* InGaZnO4 in the amorphous phase, In atom (with a share of the trapped electrons; neighbours O at 2.14, 2.22, 2.24, 2.41 and 2.47 Å; nearest metal Zn at 2.61 Å; 2.01 Å from the defect) at an O vacancy holding one H (charge -1; as H on metal; the missing O was bonded to 3 In and 1 Zn; nearest metals Zn at 1.7 Å, In at 2.0 Å, In at 2.3 Å, In at 2.3 Å and Zn at 3.0 Å): r²SCAN (remark: not checked against measurements; a learned potential made the glass; it may ionize in a larger cell; metals trap two of the electrons, and in HSE06 such forms are almost never as stable as charge +1; without the cell's charged background, about 0.2 eV higher per unit of positive charge; with the core hole its sign may differ) initial-state In 1s binding-energy shift (relative to its element's mean in the defect-free film) -0.21 eV, initial-state In 1s binding-energy shift (relative to the same atom without the defect) 0.07 eV
* amorphous oxide with a metal composition of In:Ga:Zn = 4:1:1, In atom (bonded to 5 O; 3.06 Å from the defect) at an O vacancy holding two H (charge +2; as one H on metal and a hydroxyl; the missing O was bonded to 3 In and 1 Ga; nearest metals In at 2.2 Å, In at 2.2 Å, In at 2.3 Å, Ga at 2.4 Å and In at 3.1 Å): r²SCAN (remark: not checked against measurements; a learned potential made the glass; without the cell's charged background, about 0.2 eV higher per unit of positive charge; with the core hole its sign may differ) initial-state In 1s binding-energy shift (relative to its element's mean in the defect-free film) 0.04 eV, initial-state In 1s binding-energy shift (relative to the same atom without the defect) -0.06 eV
* amorphous oxide with a metal composition of In:Ga:Zn = 3:1:2, In atom (bonded to 5 O and 1 H; to 5 O without the defect; 2.06 Å from the defect) at interstitial H (charge -1; as H on metal; nearest metals In at 1.8 Å, In at 2.1 Å, Zn at 2.6 Å, Ga at 3.1 Å and In at 3.2 Å): r²SCAN (remark: not checked against measurements; a learned potential made the glass; usually not the lowest form at this charge; without the cell's charged background, about 0.2 eV higher per unit of positive charge; with the core hole its sign may differ) initial-state In 1s binding-energy shift (relative to its element's mean in the defect-free film) -0.31 eV, initial-state In 1s binding-energy shift (relative to the same atom without the defect) -0.31 eV
* amorphous oxide with a metal composition of In:Ga:Zn = 2:2:1, In atom (neighbours O at 2.13, 2.21, 2.23, 2.26 and 2.31 Å; H at 1.82 Å; nearest metal In at 3.06 Å; 1.82 Å from the defect) at interstitial H (charge -1; as H on metal; nearest metals In at 1.8 Å, In at 2.1 Å, Ga at 3.3 Å, Zn at 3.4 Å and In at 3.6 Å): r²SCAN (remark: not checked against measurements; a learned potential made the glass; usually not the lowest form at this charge; without the cell's charged background, about 0.2 eV higher per unit of positive charge; with the core hole its sign may differ) initial-state In 1s binding-energy shift (relative to its element's mean in the defect-free film) -0.04 eV, initial-state In 1s binding-energy shift (relative to the same atom without the defect) -0.36 eV
* amorphous In-Ga-Zn oxide (In:Ga:Zn = 5:1:6), In atom (bonded to 4 O; 3.86 Å from the defect) at an O vacancy (charge 0; the missing O was bonded to 1 In, 1 Ga and 1 Zn; nearest metals Ga at 1.5 Å, Zn at 1.7 Å, In at 2.4 Å, Zn at 3.2 Å and In at 3.7 Å): r²SCAN (remark: not checked against measurements; a learned potential made the glass; with the core hole its sign may differ) initial-state In 1s binding-energy shift (relative to its element's mean in the defect-free film) -0.12 eV, initial-state In 1s binding-energy shift (relative to the same atom without the defect) -0.15 eV
* amorphous In-Ga-Zn oxide (In:Ga:Zn = 2:1:1), In atom (bonded to 6 O; to 5 O without the defect; 3.64 Å from the defect) at interstitial H (charge -1; as H on metal; nearest metals Ga at 1.6 Å, Zn at 2.4 Å, In at 2.7 Å, In at 3.3 Å and In at 3.3 Å): r²SCAN (remark: not checked against measurements; a learned potential made the glass; usually not the lowest form at this charge; without the cell's charged background, about 0.2 eV higher per unit of positive charge; with the core hole its sign may differ) initial-state In 1s binding-energy shift (relative to its element's mean in the defect-free film) -0.20 eV, initial-state In 1s binding-energy shift (relative to the same atom without the defect) -0.33 eV
* amorphous In2O3, In atom (bonded to 4 O; to 5 O without the defect; 3.70 Å from the defect) at an O vacancy (charge 0; the missing O was bonded to 4 In; nearest metals In at 1.8 Å, In at 2.0 Å, In at 2.6 Å, In at 3.0 Å and In at 3.7 Å): r²SCAN (remark: not checked against measurements; a learned potential made the glass; it may ionize in a larger cell; with the core hole its sign may differ) initial-state In 1s binding-energy shift (relative to its element's mean in the defect-free film) 0.36 eV, initial-state In 1s binding-energy shift (relative to the same atom without the defect) 0.23 eV
* amorphous In-Ga oxide (In:Ga = 1:5), In atom (bonded to 6 O; 3.95 Å from the defect) at interstitial H (charge +1; as a hydroxyl; nearest metals Ga at 2.4 Å, Ga at 2.5 Å, In at 2.7 Å, Ga at 2.8 Å and Ga at 3.0 Å): r²SCAN (remark: not checked against measurements; a learned potential made the glass; without the cell's charged background, about 0.2 eV higher per unit of positive charge; with the core hole its sign may differ) initial-state In 1s binding-energy shift (relative to its element's mean in the defect-free film) -0.06 eV, initial-state In 1s binding-energy shift (relative to the same atom without the defect) -0.01 eV
* a-InGaO (In:Ga = 3:1), In atom (bonded to 5 O and 1 H; to 6 O without the defect; 1.98 Å from the defect) at an O vacancy holding two H (charge 0; as two H on metals; the missing O was bonded to 1 In and 2 Ga; nearest metals Ga at 1.8 Å, In at 2.2 Å, Ga at 2.5 Å, Ga at 2.9 Å and Ga at 3.5 Å): r²SCAN (remark: not checked against measurements; a learned potential made the glass; with the core hole its sign may differ) initial-state In 1s binding-energy shift (relative to its element's mean in the defect-free film) 0.59 eV, initial-state In 1s binding-energy shift (relative to the same atom without the defect) 0.40 eV
* amorphous oxide with a metal composition of In:Ga:Zn = 2:1:3, In atom (bonded to 5 O; to 6 O without the defect; 3.71 Å from the defect) at an O vacancy holding one H (charge +1; as H on metal; the missing O was bonded to 1 In and 2 Zn; nearest metals Zn at 2.0 Å, Zn at 2.2 Å, In at 2.5 Å, Zn at 3.0 Å and In at 3.1 Å): r²SCAN (remark: not checked against measurements; a learned potential made the glass; without the cell's charged background, about 0.2 eV higher per unit of positive charge; with the core hole its sign may differ) initial-state In 1s binding-energy shift (relative to its element's mean in the defect-free film) 0.14 eV, initial-state In 1s binding-energy shift (relative to the same atom without the defect) 0.32 eV
* amorphous In-Ga-Zn oxide (In:Ga:Zn = 5:1:3), In atom (bonded to 5 O; 3.98 Å from the defect) at interstitial H (charge +1; as a hydroxyl; nearest metals Zn at 2.4 Å, In at 2.7 Å, Ga at 2.8 Å, In at 2.8 Å and Zn at 3.0 Å): r²SCAN (remark: not checked against measurements; a learned potential made the glass; without the cell's charged background, about 0.2 eV higher per unit of positive charge; with the core hole its sign may differ) initial-state In 1s binding-energy shift (relative to its element's mean in the defect-free film) 0.86 eV, initial-state In 1s binding-energy shift (relative to the same atom without the defect) -0.08 eV
* a-InZnO (In:Zn = 1:5), In atom (bonded to 6 O; 3.49 Å from the defect) at an O vacancy holding one H (charge -1; as H on metal; the missing O was bonded to 4 Zn; nearest metals Zn at 1.8 Å, Zn at 1.9 Å, Zn at 2.4 Å, Zn at 2.6 Å and Zn at 3.2 Å): r²SCAN (remark: not checked against measurements; a learned potential made the glass; it may ionize in a larger cell; metals trap two of the electrons, and in HSE06 such forms are almost never as stable as charge +1; without the cell's charged background, about 0.2 eV higher per unit of positive charge; with the core hole its sign may differ) initial-state In 1s binding-energy shift (relative to its element's mean in the defect-free film) 0.20 eV, initial-state In 1s binding-energy shift (relative to the same atom without the defect) 0.14 eV
* amorphous oxide with a metal composition of In:Ga:Zn = 1:1:4, In atom (with a share of the trapped electrons; neighbours O at 2.10, 2.18, 2.23 and 2.26 Å; nearest metal In at 2.79 Å; 2.48 Å from the defect) at interstitial H (charge -1; as a hydroxyl; nearest metals In at 2.5 Å, Zn at 2.7 Å, Zn at 2.7 Å, Zn at 2.7 Å and Zn at 2.7 Å): r²SCAN (remark: not checked against measurements; a learned potential made the glass; metals trap two of the electrons, and in HSE06 such forms are almost never as stable as charge +1; includes a lasting rearrangement of the glass; without the cell's charged background, about 0.2 eV higher per unit of positive charge; with the core hole its sign may differ) initial-state In 1s binding-energy shift (relative to its element's mean in the defect-free film) 0.13 eV, initial-state In 1s binding-energy shift (relative to the same atom without the defect) 0.01 eV
* a-InZnO (In:Zn = 1:3), In atom (bonded to 5 O; 3.93 Å from the defect) at an O vacancy (charge +2; the missing O was bonded to 2 In and 2 Zn; nearest metals In at 2.2 Å, Zn at 2.5 Å, Zn at 2.5 Å, In at 2.7 Å and In at 3.2 Å): r²SCAN (remark: not checked against measurements; a learned potential made the glass; without the cell's charged background, about 0.2 eV higher per unit of positive charge; with the core hole its sign may differ) initial-state In 1s binding-energy shift (relative to its element's mean in the defect-free film) 0.02 eV, initial-state In 1s binding-energy shift (relative to the same atom without the defect) -0.17 eV
* a-InZnO (In:Zn = 1:2), In atom (bonded to 5 O; 2.62 Å from the defect) at an O vacancy (charge +2; the missing O was bonded to 3 In and 2 Zn; nearest metals Zn at 2.2 Å, In at 2.4 Å, In at 2.4 Å, Zn at 2.4 Å and In at 2.6 Å): r²SCAN (remark: not checked against measurements; a learned potential made the glass; without the cell's charged background, about 0.2 eV higher per unit of positive charge; with the core hole its sign may differ) initial-state In 1s binding-energy shift (relative to its element's mean in the defect-free film) 0.54 eV, initial-state In 1s binding-energy shift (relative to the same atom without the defect) 0.31 eV
* amorphous In-Ga-Zn oxide (In:Ga:Zn = 4:2:3), In atom (with a share of the trapped electrons; neighbours O at 2.12, 2.23 and 2.30 Å; nearest metal In at 2.99 Å; 3.58 Å from the defect) at an O vacancy holding one H (charge -1; as H on metal; the missing O was bonded to 1 In, 1 Ga and 2 Zn; nearest metals Ga at 1.7 Å, Zn at 2.1 Å, In at 2.5 Å, Zn at 2.9 Å and Zn at 3.5 Å): r²SCAN (remark: not checked against measurements; a learned potential made the glass; it may ionize in a larger cell; metals trap two of the electrons, and in HSE06 such forms are almost never as stable as charge +1; without the cell's charged background, about 0.2 eV higher per unit of positive charge; with the core hole its sign may differ) initial-state In 1s binding-energy shift (relative to its element's mean in the defect-free film) 0.48 eV, initial-state In 1s binding-energy shift (relative to the same atom without the defect) 0.39 eV
* amorphous oxide with a metal composition of In:Ga:Zn = 10:1:1, In atom (bonded to 6 O; 3.35 Å from the defect) at interstitial H (charge -1; as H on metal; nearest metals In at 1.8 Å, In at 1.9 Å, Ga at 3.1 Å, Ga at 3.3 Å and In at 3.3 Å): r²SCAN (remark: not checked against measurements; a learned potential made the glass; usually not the lowest form at this charge; includes a lasting rearrangement of the glass; without the cell's charged background, about 0.2 eV higher per unit of positive charge; with the core hole its sign may differ) initial-state In 1s binding-energy shift (relative to its element's mean in the defect-free film) 0.36 eV, initial-state In 1s binding-energy shift (relative to the same atom without the defect) -0.30 eV
* amorphous oxide with a metal composition of In:Ga:Zn = 1:3:2, In atom (bonded to 5 O; to 6 O without the defect; 2.22 Å from the defect) at an O vacancy (charge +2; the missing O was bonded to 2 In and 1 Zn; nearest metals In at 2.2 Å, In at 2.5 Å, Zn at 2.7 Å, Ga at 3.4 Å and Ga at 3.5 Å): r²SCAN (remark: not checked against measurements; a learned potential made the glass; includes a lasting rearrangement of the glass; without the cell's charged background, about 0.2 eV higher per unit of positive charge; with the core hole its sign may differ) initial-state In 1s binding-energy shift (relative to its element's mean in the defect-free film) 0.49 eV, initial-state In 1s binding-energy shift (relative to the same atom without the defect) 0.48 eV
* a-InGaO (In:Ga = 1:1), In atom (bonded to 5 O and 1 H; to 6 O without the defect; 2.05 Å from the defect) at an O vacancy holding one H (charge -1; as H on metal; the missing O was bonded to 4 In; nearest metals In at 2.1 Å, In at 2.3 Å, In at 2.3 Å, In at 2.6 Å and Ga at 3.1 Å): r²SCAN (remark: not checked against measurements; a learned potential made the glass; it may ionize in a larger cell; metals trap two of the electrons, and in HSE06 such forms are almost never as stable as charge +1; without the cell's charged background, about 0.2 eV higher per unit of positive charge; with the core hole its sign may differ) initial-state In 1s binding-energy shift (relative to its element's mean in the defect-free film) -0.02 eV, initial-state In 1s binding-energy shift (relative to the same atom without the defect) 0.17 eV
* a-InZnO (In:Zn = 1:1), In atom (bonded to 5 O; 2.73 Å from the defect) at interstitial H (charge +1; as a hydroxyl; nearest metals Zn at 2.4 Å, In at 2.5 Å, Zn at 2.6 Å, In at 2.6 Å and In at 2.7 Å): r²SCAN (remark: not checked against measurements; a learned potential made the glass; without the cell's charged background, about 0.2 eV higher per unit of positive charge; with the core hole its sign may differ) initial-state In 1s binding-energy shift (relative to its element's mean in the defect-free film) 0.29 eV, initial-state In 1s binding-energy shift (relative to the same atom without the defect) -0.02 eV
* amorphous In-Zn oxide (In:Zn = 2:1), In atom (neighbours O at 2.09, 2.13, 2.20, 2.30 and 2.48 Å; H at 1.84 Å; nearest metal In at 3.18 Å; 1.84 Å from the defect) at an O vacancy holding one H (charge +1; as H on metal; the missing O was bonded to 4 In; nearest metals In at 2.1 Å, In at 2.2 Å, In at 2.6 Å, In at 3.0 Å and In at 3.5 Å): r²SCAN (remark: not checked against measurements; a learned potential made the glass; without the cell's charged background, about 0.2 eV higher per unit of positive charge; with the core hole its sign may differ) initial-state In 1s binding-energy shift (relative to its element's mean in the defect-free film) 0.22 eV, initial-state In 1s binding-energy shift (relative to the same atom without the defect) 0.17 eV
* a-InGaO (In:Ga = 2:1), In atom (with a share of the trapped electrons; neighbours O at 2.17, 2.19, 2.22 and 2.29 Å; nearest metal In at 2.97 Å; 3.59 Å from the defect) at interstitial H (charge -1; as a hydroxyl; nearest metals In at 2.4 Å, In at 2.6 Å, In at 2.7 Å, In at 2.8 Å and Ga at 3.1 Å): r²SCAN (remark: not checked against measurements; a learned potential made the glass; metals trap two of the electrons, and in HSE06 such forms are almost never as stable as charge +1; without the cell's charged background, about 0.2 eV higher per unit of positive charge; with the core hole its sign may differ) initial-state In 1s binding-energy shift (relative to its element's mean in the defect-free film) 0.37 eV, initial-state In 1s binding-energy shift (relative to the same atom without the defect) 0.58 eV
* amorphous In-Ga-Zn oxide (In:Ga:Zn = 2:1:2), In atom (with a share of the trapped electrons; neighbours O at 2.17, 2.24, 2.24 and 2.30 Å; nearest metal Zn at 2.71 Å; 3.9 Å from the defect) at interstitial H (charge -1; as a hydroxyl; nearest metals In at 2.6 Å, Zn at 2.7 Å, In at 2.7 Å, In at 2.7 Å and In at 2.8 Å): r²SCAN (remark: not checked against measurements; a learned potential made the glass; it may ionize in a larger cell; metals trap two of the electrons, and in HSE06 such forms are almost never as stable as charge +1; includes a lasting rearrangement of the glass; without the cell's charged background, about 0.2 eV higher per unit of positive charge; with the core hole its sign may differ) initial-state In 1s binding-energy shift (relative to its element's mean in the defect-free film) -0.18 eV, initial-state In 1s binding-energy shift (relative to the same atom without the defect) 0.33 eV